Computed values

Mg7Sn5 [C2/m] by DFT (r2SCAN) -> CIELAB lightness 80, redness (a*) 1, colour coordinate b* -7, CIELAB chroma C* 7
rhombohedral Rb$_2$PaU$_3$O$_{12}$ [R$\bar{3}$m, no. 166] by DFT (r2SCAN) -> formation energy from the elements -3.25 eV atom⁻¹
monoclinic Ca$_3$NiGe$_3$ [C2/m, no. 12] by DFT (r2SCAN) (remark: metallic, and in good metals electrons carry most of the heat) -> ratio of bulk modulus to shear modulus 1.53, longitudinal sound velocity 5.09 km s⁻¹, transverse speed of sound 3.01 km s⁻¹, Debye-averaged speed of sound 3.33 km s⁻¹, Debye temperature 356 K, minimum lattice thermal conductivity κ$_{min}$ 0.79 W/(m K)
monoclinic Sc$_2$Pt$_3$Zn$_2$ [C2/m, no. 12] by DFT (r2SCAN) -> ratio of absorption cross-section to particle volume for a small sphere suspended in water at wavelengths of 400 to 700 nm 21 μm²/μm³, ratio of absorption cross-section to particle volume for a small sphere suspended in water at wavelengths of 700 to 1350 nm 5.4 μm²/μm³
tetragonal MgC$_2$ [P4$_2$/mnm, no. 136] by DFT (r2SCAN) -> bulk elastic modulus 83 GPa
tetragonal NH$_4$(HF)$_4$F [I4$_1$/a, no. 88] by hybrid DFT (HSE06) -> theoretical VBM–CBM gap 9.85 eV
triclinic C$_{18}$H$_{26}$Lu$_2$N$_2$O$_{20}$ [P$\bar{1}$, no. 2] by hybrid DFT (HSE06) -> theoretical VBM–CBM gap 4.74 eV
tetragonal Cu$_8$Sb [I4/mmm, no. 139] by DFT (r2SCAN) -> resistivity–mean free path product along the worst axis 9.81 ×10⁻¹⁶ Ω m²
Ca4Pd2Ga3 [C2/m] by DFT (r2SCAN) -> reflectance at a wavelength of 450 nm 54 %, reflectance at a wavelength of 550 nm 65 %, reflectance at a wavelength of 633 nm 66 %, reflectance at a wavelength of 650 nm 66 %
monoclinic C$_7$H$_{15}$NO$_3$ [P2$_1$, no. 4] by r2SCAN+rVV10 -> elastic stiffness C11 30.2 GPa, elastic stiffness C12 12.4 GPa, elastic stiffness C13 16.6 GPa, elastic stiffness C22 18.8 GPa, elastic stiffness C23 8.7 GPa, elastic stiffness C33 30.7 GPa
orthorhombic Hf$_3$Zr$_2$In$_3$ [Pmmm, no. 47] by DFT (r2SCAN) -> plasma energy ħω_p 3.24 eV, root mean square (RMS) electron velocity on the Fermi surface 3.38 ×10⁵ m/s, resistivity–mean free path product (ρλ) 17.1 ×10⁻¹⁶ Ω m², smallest principal plasma frequency 2.58 eV, largest principal value of ω$_p$ 3.74 eV, product of resistivity and electron mean free path along the most favourable axis 13.5 ×10⁻¹⁶ Ω m²
cubic NbV$_4$Mo [F$\bar{4}$3m, no. 216] by DFT (r2SCAN) -> bulk elastic modulus 213 GPa
tetragonal ThCd$_2$Sn [P4/mmm, no. 123] by DFT (r2SCAN) -> V/N 25.9 Å³ per atom
C12H12N4NiO4 [Fddd] by r2SCAN+rVV10 -> mean Ni spin moment together with the spin it induces in its surroundings 2 μ_B
orthorhombic YNiSi$_3$ [Cmmm, no. 65] by DFT (r2SCAN) -> CIELAB lightness 77, redness (a*) 0.00, colour coordinate b* 0.00, CIELAB chroma C* 0.00
orthorhombic Ba$_2$TaO$_5$ [Pnma, no. 62] by DFT (r2SCAN) -> bandgap pressure coefficient α$_P$ -20.4 meV/GPa, theoretical change in band gap per unit volumetric strain 1.68 eV, theoretical V(∂E$_g$^dir/∂V) 1.79 eV, relative change in magnetic moment per unit volumetric strain, (dM/M)/(dV/V) 0.05, modulus of hydrostatic compression 82.5 GPa